a 5-layer stack of BN in Ab Bc Ca Ab Ba stacking, sites lettered from the bottom, anions in capitals | DFT-LDA (remark: not checked against measurements) | cell parameter a (kept at the isolated-layer value): 2.489 angstrom | electrostatic potential offset between vacuum plateaus (top minus bottom): 445.6 mV | 2D electric polarization along the upward surface normal: 3.945 pC/m
AbA/CaC/AcA polytype of 3-layer MoSe2, stacking order: bottom → top, anions: uppercase | rev-vdW-DF2 (remark: not checked against measurements) | cell parameter a (kept at the isolated-layer value): 3.294 angstrom | binding energy per interface between layers: 22.77 meV/Å² | electrostatic potential offset between vacuum plateaus (top minus bottom): 54.3 mV | 2D electric polarization along the upward surface normal: 0.481 pC/m
α-In2Se3-type In2S3 monolayer, under +1% biaxial strain, relaxed from a polar initial structure, fourfold-coordinated metal at the bottom and sixfold-coordinated metal on top | DFT-LDA (remark: not checked against measurements; another form is lower than the polar one) | lattice constant a: 3.863 angstrom | thickness between the outermost atomic planes: 6.26 angstrom | height of the middle anion above the metals' mean: 0.397 Å | 2D electric polarization along the upward surface normal: -13.43 pC/m | vacuum-to-vacuum electrostatic potential step (top minus bottom): -1.517 V | mean in-plane 2D stress (positive if tensile): 1.12 N/m
5-layer stack of WSe2 in AbA BcB CaC AbA BaB stacking, stacking order: bottom → top, anions: uppercase | DFT-LDA (remark: not checked against measurements) | cell parameter a (kept at the isolated-layer value): 3.252 angstrom | electrostatic potential offset between vacuum plateaus (top minus bottom): -197.6 mV | 2D electric polarization along the upward surface normal: -1.750 pC/m
5-layer stack of MoS2 in AbA BaB CbC BaB AbA stacking, stacking order: bottom → top, anions: uppercase | r2SCAN+rVV10 | cell parameter a (kept at the isolated-layer value): 3.171 angstrom
5-layer stack of WS2 in AbA BaB CbC BaB AbA stacking, stacking order: bottom → top, anions: uppercase | r2SCAN+rVV10 | cell parameter a (kept at the isolated-layer value): 3.173 angstrom
3-layer stack of MoSi2N4 in AbBcBbA CaAbAaC AbBcBbA stacking, stacking order: bottom → top, anions: uppercase | optB86b-vdW (remark: not checked against measurements) | cell parameter a (kept at the isolated-layer value): 2.903 angstrom | binding energy per interface between layers: 26.86 meV/Å² | electrostatic potential offset between vacuum plateaus (top minus bottom): 0.0 mV | 2D electric polarization along the upward surface normal: 0.000 pC/m
a stack of MoS2, WS2 and MoS2 (bottom to top) in AbA BcB AbA stacking, sites lettered from the bottom, anions in capitals, strained to a common lattice | optB86b-vdW (remark: not checked against measurements) | lattice constant a: 3.164 angstrom | binding energy per interface between layers: 24.97 meV/Å² | electrostatic potential offset between vacuum plateaus (top minus bottom): 0.0 mV | 2D electric polarization along the upward surface normal: 0.000 pC/m
α-In2Se3 monolayer, under -2% biaxial strain, relaxed from a polar initial structure, fourfold-coordinated metal at the bottom and sixfold-coordinated metal on top | DFT-LDA (remark: not checked against measurements; another form is lower than the polar one) | lattice constant a: 3.905 angstrom | thickness between the outermost atomic planes: 6.81 angstrom | height of the middle anion above the metals' mean: 0.411 Å | 2D electric polarization along the upward surface normal: -11.34 pC/m | vacuum-to-vacuum electrostatic potential step (top minus bottom): -1.281 V | mean in-plane 2D stress (positive if tensile): -2.18 N/m
an antiparallel bilayer of SnSe2 sliding from AbC AcB to AbC BaC stacking, under a vertical pressure of 2 GPa, sites lettered from the bottom, anions in capitals | rev-vdW-DF2 (remark: not checked against measurements) | cell parameter a (kept at the isolated-layer value): 3.838 angstrom | electrostatic potential step change (top − bottom, in vacuum): -90.2 mV | switchable 2D sheet polarization (half the size of the change in dipole per area normal to the plane): 0.399 pC/m | monolayer C11^2D: 62.0 N/m | monolayer C12^2D: 14.7 N/m
a bilayer of WSSe (S-W-Se from the bottom) on MoSe2 sliding from AbA BaB to AbA CbC stacking, sites lettered from the bottom, anions in capitals, strained to a common lattice | DFT-LDA (remark: not checked against measurements) | lattice constant a: 3.216 angstrom | electrostatic potential step change (top − bottom, in vacuum): -18.1 mV | switchable 2D sheet polarization (half the size of the change in dipole per area normal to the plane): 0.080 pC/m | interlayer slip barrier from AbA BaB stacking: 31.49 meV per unit cell | areal energy barrier for lateral sliding out of the AbA BaB stacking order: 3.516 meV/Å² | E_barrier (sliding from AbA CbC): 4.27 meV per unit cell
4-layer stack of H-MoTe2 in AbA BcB CbC BcB stacking, stacking order: bottom → top, anions: uppercase | DFT-LDA (remark: not checked against measurements) | cell parameter a (kept at the isolated-layer value): 3.465 angstrom | electrostatic potential offset between vacuum plateaus (top minus bottom): -70.0 mV | 2D electric polarization along the upward surface normal: -0.620 pC/m